First-principles data

delafossite YCuO2 [R-3m], In substituting for Cu, 1 in 13 by HSE → a 3.526 Å, c lattice constant 17.23 Å, average distance from the dopant site to its 2 nearest neighbors 2.197 Å, atomic volume change ΔΩ/Ω$_0$ 0.946 %
Pt3TiTeSe7 [Cm], sheet, 2 layers by rVV10 → electronic density of states near the Fermi level (within about 0.2 eV) 0.150 states/eV per atom